Computed values

| Compound | Space group | Theory | Remark | Energy of mixing from HfZrO4 and HfTiO4 in the Pban structure [meV/atom] |
|---|---|---|---|---|
| Hf2ZrTiO8 | P-42m | DFT-PBEsol | doubtful: the cell and its end members may not have kept one structure | -8.059 |